Formula & System & Theory & E$_{LUMO}$ of the reacted slab vs. vacuum (any gas-phase product removed) [eV] \\
\hline
α-cristobalite SiO2(101) with 4.9 single silanols per nm² & reaction O-Y(C5H5)2* + H2O → O-Y(C5H5)(OH)* + CpH (co-reactant's ligand exchange; following O-H* + YCp3 → O-Y(C5H5)2* + CpH; the grafted Y is bonded to one O and one OH of the surface), 1.63 nm² cell & HSE06-D3(BJ)//r²SCAN+rVV10 & -1.69 \\